| formula | theory | remark | ΔE_rxn (species adsorbed separately) [eV] |
|---|---|---|---|
| the reaction CH2C(O)O* → CH2* + CO2* on Ru(0001) | r2SCAN+rVV10//rev-vdW-DF2 | not checked against measurements | 0.27 |